Calculated properties

We ran rev-vdW-DF2 on MgHg3Se2Te2 (No. 25) and found that its theoretical energy of the lowest unoccupied state relative to the highest occupied state is 0.062 eV.

We ran LDA+U on Co substituting for W in wolframite-type MgWO4 (P2/c) (25% Co) and found that its theoretical energy of the lowest unoccupied state relative to the highest occupied state is 0.252 eV.

We ran HSE06 on neutral V_H in a sheet of LiH2N (48-atom simulation cell) and found that its theoretical energy of the lowest unoccupied state relative to the highest occupied state is 2.574 eV and its cell spin magnetic moment is 1 μB.

We ran HISS+SOC on Mg_Hg in tiemannite (mercuric selenide) (site fraction 1/16) and found that its theoretical energy of the lowest unoccupied state relative to the highest occupied state is 0.193 eV.

When Ga3As2Sb (No. 115) is calculated with LDA, the theoretical energy of the lowest unoccupied state relative to the highest occupied state is 0.000 eV.

When In_Sn (site 2 of 2) in SnTaO3 (No. 5) (site fraction 1/6) is calculated with PBEsol (remark: doubtful: the moment doesn't fit the electron count, so bands are partly filled on this k-mesh), the theoretical energy of the lowest unoccupied state relative to the highest occupied state is 0.000 eV.

We ran r²SCAN on neutral V_Fe in CsFeF4 (No. 129) (24-atom simulation cell) (remark: not the ground state; doubtful: two programs disagree under PBEsol) and found that its theoretical energy of the lowest unoccupied state relative to the highest occupied state is 0.495 eV.

When Zn substituting for Ga (3-fold site) in MoGa3 (P42/mnm) (1 in 24) is calculated with PBEsol, the theoretical energy of the lowest unoccupied state relative to the highest occupied state is 0.000 eV.